Computed values

Compound, System, Method, Result
AlN, "Ca incorporated on the Al sublattice next to Mg incorporated on the Al sublattice (CaAl–MgAl), charge -1, spin 1/2, about Cs symmetry, nucleus: Ca with 5 N at 2.18 to 2.89 Å, part of the defect, 2.19 Å from the atom with the most spin", PBEsol on HSE06 geometries, C_Q(⁴³Ca) -2.69 MHz; net spin within the atom's Voronoi cell 0.046 electrons
sapphire (Al2O3), "Ca incorporated on the Al sublattice next to Ge incorporated on the Al sublattice (CaAl–GeAl), charge +2, spin 1, about C1 symmetry, nucleus: Ca with 6 O at 2.07 to 2.35 Å, part of the defect, 4.13 Å from the atom with the most spin", HSE06, C_Q(⁴³Ca) 4.34 MHz; nuclear quadrupole coupling asymmetry η 0.78; net spin within the atom's Voronoi cell 0.029 electrons; spin-up minus spin-down s occupation in the atom's PAW sphere 0.008 electrons; p-projected spin magnetization within the atom's PAW sphere 0.010 electrons; N_d↑ − N_d↓ in the atom's PAW sphere 0.017 electrons
beta-Ga2O3, "Ca incorporated on the Ga sublattice next to the Li interstitial (Ca_Ga–Li_i), charge +1, spin 1/2, on the Ga site with 6 O at a mean 2.00 Å, about C1 symmetry, nucleus: Ca with 6 O at 2.14 to 2.31 Å, part of the defect, 2.31 Å from the atom with the most spin", DD-PBE0 on HSE06 geometries, C_Q(⁴³Ca) -4.00 MHz; net spin within the atom's Voronoi cell -0.001 electrons